Simulation summary

Formula	Symmetry	Theory	Result
K₂NbI₄Br₂	C2/m, monoclinic	r²SCAN+rVV10	calculated least direct gap 0.54 eV; calculated band gap with spin-orbit coupling 0.49 eV
calcium chromium vanadium oxide Ca₂CrVO₇	Cm, monoclinic	r²SCAN+U	Curie Weiss temperature -0.45 K
MgFe(CO₃)₂	P1̄, triclinic	GW (G0W0 from r²SCAN)	calculated band gap 4.41 eV
Rb4BrCl3	Cmmm	r²SCAN+rVV10 shifted to the HSE06 gap	refractive index at long wavelengths 1.56; electronic permittivity 2.44; refractive index at 589 nm 1.58; birefringence at long wavelengths 0.000; birefringence at 589 nm 0.000; Abbe number 46